Simulation summary

RhMo$_2$Nb$_2$Ta in I4mm was studied in LDA, where its electronic density of states near the Fermi level (within about 0.4 eV) equals 0.711 states/eV per atom.

Sr2NiCuP2 in Amm2 was studied in GAM (remark: doubtful), where its electronic density of states near the Fermi level (within about 0.4 eV) equals 0.418 states/eV per atom.

VCrB in Ima2 was studied in optB88-vdW, where its electronic density of states near the Fermi level (within about 0.4 eV) equals 0.694 states/eV per atom.

Within OFR2, Mo$_3$C$_2$P in R32 is found to have an electronic density of states near the Fermi level (within about 0.4 eV) of 0.297 states/eV per atom and an enthalpy of mixing ΔH$_{mix}$ from the P-6m2 end members MoP and MoC of 197.3 meV/atom.

TiBaP$_2$ in C2/m was studied in optB88-vdW, where its electronic density of states near the Fermi level (within about 0.4 eV) equals 0.335 states/eV per atom.

Cu$_3$Pd$_2$Hg in P-3m1 was studied in TM, where its electronic density of states near the Fermi level (within about 0.4 eV) equals 0.352 states/eV per atom.

Sr2Au2ZnSi5 in Amm2 was studied in r2SCAN, where its electronic density of states near the Fermi level (within about 0.4 eV) equals 0.322 states/eV per atom, its modulus of rigidity (Hill average) equals 37.22 GPa, its E$_{VRH}$ equals 96.60 GPa, its highest Gamma-point phonon wavenumber of the calculated cell equals 351.0 cm⁻¹, its Poisson's ratio ν$_H$ in the Hill approximation equals 0.298 and its v$_L$ (polycrystal) equals 4.450 km s⁻¹.

Ir6SiGe in I-42m was studied in HSE06, where its electronic density of states near the Fermi level (within about 0.4 eV) equals 0.396 states/eV per atom, its modulus of rigidity (Hill average) equals 140.6 GPa, its E$_{VRH}$ equals 369.8 GPa, its highest Gamma-point phonon wavenumber of the calculated cell equals 421.0 cm⁻¹, its enthalpy of mixing ΔH$_{mix}$ from the I4/mcm end members Ir$_3$Si and Ir$_3$Ge equals 3.417 meV/atom and its Poisson's ratio ν$_H$ in the Hill approximation equals 0.315.

hexagonal close-packed Ti was studied in LDA, where its electronic density of states near the Fermi level (within about 0.4 eV) equals 1.389 states/eV per atom.

CuZr$_4$Mg in P4/mmm was studied in PBEsol, where its electronic density of states near the Fermi level (within about 0.4 eV) equals 0.838 states/eV per atom.

Within PBEsol, Al$_3$Te$_2$Se in C2/m is found to have an electronic density of states near the Fermi level (within about 0.4 eV) of 0.399 states/eV per atom and a highest Gamma-point phonon wavenumber of the calculated cell of 292.0 cm⁻¹.

Within HSE03, Hf3TiPd2 in P4mm is found to have an electronic density of states near the Fermi level (within about 0.4 eV) of 0.592 states/eV per atom.